Simulation summary

Compound, Case, Theory, Result
gaseous SiH2(vinyl)⁻, "singlet, anion of: dihydrido(vinyl)silicon", ωB97X-D3(BJ), charge on the Si atom from Hirshfeld population analysis (HPA) -0.31 e; Hirshfeld charge q per single-atom H ligand on the central Si -0.15 e; Hirshfeld (stockholder) charge on the ethenyl ligand -0.39 e
gaseous SiF3Br, name: bromotrifluorosilane, ωB97X-D3(BJ), charge on the Si atom from Hirshfeld population analysis (HPA) 0.56 e; Hirshfeld charge per F atom -0.18 e; charge on the Br atom from Hirshfeld population analysis (HPA) -0.04 e
gaseous SiS⁻, "doublet, anion of: silicon monosulfide", ωB97X-D3(BJ), charge on the Si atom from Hirshfeld population analysis (HPA) -0.42 e; charge on the S atom from Hirshfeld population analysis (HPA) -0.58 e; Hirshfeld spin density on Si 0.81; Hirshfeld spin density on S 0.20
gaseous SiHFBr⁺, "singlet, cation of: bromofluorosilyl radical", ωB97X-D3(BJ), charge on the Si atom from Hirshfeld population analysis (HPA) 0.80 e; charge on the H atom from Hirshfeld population analysis (HPA) 0.05 e; charge on the F atom from Hirshfeld population analysis (HPA) -0.09 e; charge on the Br atom from Hirshfeld population analysis (HPA) 0.24 e
gaseous Si(vinyl)2, name: divinylsilicon, ωB97X-D3(BJ), charge on the Si atom from Hirshfeld population analysis (HPA) 0.20 e; Hirshfeld charge on each vinyl ligand -0.10 e
gaseous SiCpH3, name: (cyclopentadienyl)silane, ωB97X-D3(BJ), charge on the Si atom from Hirshfeld population analysis (HPA) 0.31 e; cyclopentadienyl Hirshfeld charge q(Cp) -0.07 e; Hirshfeld charge q per single-atom H ligand on the central Si -0.08 e
gaseous SiH2(OH2)⁺, "doublet, cation of: aquadihydridosilicon", ωB97X-D3(BJ), charge on the Si atom from Hirshfeld population analysis (HPA) 0.54 e; Hirshfeld charge q per single-atom H ligand on the central Si -0.01 e; Hirshfeld charge on the aqua ligand 0.48 e; Hirshfeld spin density on Si 0.81; Hirshfeld ρs per terminal H at the central Si 0.07; Hirshfeld spin population on the aqua ligand 0.06
gaseous SiH2(OEt)2⁺, "doublet, cation of: diethoxysilane", ωB97X-D3(BJ), charge on the Si atom from Hirshfeld population analysis (HPA) 0.54 e; Hirshfeld charge q per single-atom H ligand on the central Si -0.02 e; least positive Hirshfeld charge on one ethoxo ligand 0.02 e; most positive Hirshfeld charge on one ethoxo ligand 0.48 e; Hirshfeld spin density on Si 0.03; Hirshfeld ρs per terminal H at the central Si 0.03